Computed values

compound, symmetry, system, functional, result
MoNb, -, "(010) thin film, roughly 9 Å in thickness, a {110} face of the cubic parent, outermost molybdenum substituted with tantalum", PBE, density of states N(E) averaged over approximately EF ± 0.2 eV 1.033 states/eV per atom
tetragonal NbTiO4, No. 119, -, PBEsol, density of states N(E) averaged over approximately EF ± 0.2 eV 0.585 states/eV per atom; spin polarization near the Fermi level 55.22 %; maximum spin magnetic moment on a single atom 0.391 μB
tetragonal Sc2CN, No. 123, "(110) facet, film 6.9 angstroms in thickness", PBEsol, density of states N(E) averaged over approximately EF ± 0.2 eV 0.527 states/eV per atom
B31 nickel monosilicide, -, -, PBE, density of states N(E) averaged over approximately EF ± 0.2 eV 0.287 states/eV per atom